The Sr_Hf–Zr_Hf pair in baddeleyite-type hafnium(IV) oxide (charge -1, spin 1/2, about C1 symmetry, nucleus: O with 1 O at 2.09 Å and 4 Hf at 2.18 to 2.42 Å, 2.09 Å from the atom with the most spin) was studied in hybrid DFT (HSE06), where its PAW-sphere p spin population of the atom equals 0.345 electrons. Within hybrid DFT (HSE06), Tc_Zr in monoclinic zirconium(IV) oxide (charge +1, spin 1, about C1 symmetry, nucleus: O with 1 Tc at 2.13 Å, 3 Zr at 2.20 to 2.31 Å and 1 O at 2.42 Å, 2.13 Å from the atom with the most spin) is found to have a PAW-sphere p spin population of the atom of -0.015 electrons. Within hybrid DFT (HSE06), Sc on Al's site next to interstitial N in wurtzite AlN (P63mc) (charge +1, spin 1, about Cs symmetry, nucleus: N with 4 Al at 1.84 to 1.91 Å, 2.72 Å from the atom with the most spin, mean of 2 alike) is found to have a PAW-sphere p spin population of the atom of 0.020 electrons. Within hybrid DFT (HSE06), Pd on Al's site in alpha-Al2O3 (R-3c) (charge 0, spin 1/2, about C1 symmetry, nucleus: O with 4 Al at 1.83 to 2.01 Å, 4.24 Å from the atom with the most spin) is found to have a PAW-sphere p spin population of the atom of 0.005 electrons.